Computed values

With r²SCAN+rVV10, we obtain for the Bi4Se3(0001)/Rh(111) interface an interface separation energy of 1.83 J m⁻², a shortest interfacial contact distance of 2.67 Å and an interfacial contact potential of -1.25 eV. Calculations on an Au(001) coating on SrO-terminated SrTiO3(001) with r²SCAN+rVV10 (remark: this method failed a lab check: a work of adhesion's change between two substrates) yield a work of interfacial separation per unit area of 0.81 J m⁻², a work of adhesion (lesser of the work of separation and twice the metal surface energy) of 0.81 J m⁻² and a Young's contact angle of 115 °.